NH2/H-terminated Si(100)-(2×1) (one of each per dimer, all NH2 on the same side of the dimer row), surface Si atom (bonded to 3 Si, and to Cl of the adsorbate; 1.7 Å below the adsorbate-free surface's top heavy atom) beside reacted SiH2Cl2 (split into ClH4NSi (with NH2 from the slab, with no bond to the surface) and Cl (on Si)), adsorbed at a surface density of 0.85 × 10¹⁴ per cm² by r2SCAN ΔSCF on r2SCAN+rVV10 geometries (remark: its lab check passed, but had no case like this; other products may be lower) => core-level Si 2p3/2 binding energy (from the vacuum level of the adsorbate-free surface, calibrated to one measured line) 104.32 eV, core-level Si 2p3/2 binding-energy shift (relative to the substrate's own line) 1.07 eV, initial-state part of the Si 2p3/2 shift (relative to the substrate's own line) 0.86 eV, final-state (screening) part of the Si 2p3/2 shift (relative to the substrate's own line) 0.21 eV
α-cristobalite SiO2(101) with 4.9 Si-CH3 per nm², surface Si atom (bonded to 3 O, and to F of the adsorbate; 2.3 Å below the adsorbate-free surface's top heavy atom) beside reacted ClF3 (split into ClF (with no bond to the surface), CH3F (with CH3 from the slab, with no bond to the surface) and F (on Si)), coverage 0.61 per nm² by HSE06 ΔSCF on r2SCAN+rVV10 geometries (remark: its lab check passed, but had no case like this; other products may be lower) => core-level Si 2p3/2 binding energy (from the vacuum level of the adsorbate-free surface, calibrated to one measured line) 108.27 eV, core-level Si 2p3/2 binding-energy shift (relative to the substrate's own line) 0.81 eV